Compound & Symmetry & System & Functional & Result \\
\hline
Sc$_{4}$Te$_{5}$Se & C2/m & - & TASK & computed band gap 0.00 eV \\
CsLa$_{2}$CuSe$_{4}$ & Cmcm & - & r2SCAN & energy of formation -1.84 eV per atom \\
Li2NiIn & F-43m & (331) surface, no spin & r2SCAN+rVV10 & surface energy 1.07 J/m² \\
NaBaY(BO3)2 & R-3 & - & r2SCAN with the gap of HSE06, with independent particles & highest principal long-wave refractive index 1.72; energy of the single oscillator that stands for its dispersion 11.7 eV \\
chalcopyrite lithium gallium telluride & I$\bar{4}$2d & - & r2SCAN+rVV10 & lattice thermal conductivity along a at 300 K by the Boltzmann equation in r2SCAN 5.30 W/(m K); lattice thermal conductivity along b at 300 K by the Boltzmann equation in r2SCAN 5.30 W/(m K); lattice thermal conductivity along c at 300 K by the Boltzmann equation in r2SCAN 7.20 W/(m K); free path beyond which half of the heat is carried at 300 K by the Boltzmann equation in r2SCAN 105.5 nm; mean lattice thermal conductivity with one isotope of each element at 300 K by the Boltzmann equation in r2SCAN 6.11 W/(m K); share of the heat-carrying phonons' scattering that is by four-phonon collisions at 300 K by the Boltzmann equation in r2SCAN 19.3 % \\
SrZnPF & P4/nmm & - & HSE06 & computed least direct gap 1.72 eV; density 4.59 g/cm³; energy above competing phases 6 meV/atom \\
InAlBi$_{2}$ & I$\bar{4}$2d & (110) surface & r2SCAN & ionization potential 4.39 eV \\
YAlGeO$_{5}$ & Pbam & - & r2SCAN & computed least direct gap 5.00 eV \\
scandium monocarbide (ScC) & Pnma & - & r2SCAN, with independent particles & film's extinction coefficient k at 193 nm 2.03; film's refractive index n at 193 nm 2.18; thickness for an optical density of 3 at 193 nm 52 nm \\
α-bismuth oxide & - & - & r2SCAN+rVV10 & lattice thermal conductivity in its best direction at 300 K by the Boltzmann equation in r2SCAN 2.55 W/(m K) \\
Ca$_{5}$Zn$_{3}$ & I4/mcm & - & r2SCAN & density 2.80 g/cm³; energy above competing phases -2 meV/atom; cohesive energy 2.05 eV/atom; states at Fermi level 0.89 per eV per atom \\
RbSnP & P6$_{3}$mc & - & r2SCAN+rVV10 & computed least direct gap 1.05 eV \\